Within HSE06, a (101̄1)-oriented surface of indium sesquitelluride in R3̄c, no. 167 (slab thickness = 9.2 Å) is found to have a calculated band gap of 0.96 eV. As measured, bulk In2Te3 (F-43m) has a band gap of 1.0 eV (298 K).

Within HISS, a neutral Si-on-Pt antisite (3-fold site) in Sr2Pt4Si3 in C2 (36-atom cell) is found to have a density of states within about 0.4 eV of the Fermi level of 0.383 states/eV per atom.

Within MACE-MPA-0 (machine-learned potential), a (112̄0)-oriented surface of BaLaNi₂As₂ in P3̄m1, no. 164 (slab thickness = 8.2 Å) is found to have a surface energy of 0.91 J/m2.

A (101)-oriented surface of Mo₄BSi in P4/mcc, no. 124 (slab thickness = 7.4 Å) was studied in r2SCAN+SOC, where its density of states within about 0.2 eV of the Fermi level equals 0.587 states/eV per atom.